Crystal & Case & Theory & Remark & NQCC C_Q for ¹⁷O [MHz] \\
\hline
amorphous indium-zinc oxide (1:1 In:Zn) & O atom (bonded to 4 In at 2.11 to 2.27 Å) (the higher in coupling of 2 such), melt-quench model no. 6, without defects & HSE06 on r2SCAN geometries & such values missed their lab check; a learned potential made the glass & 2.03 \\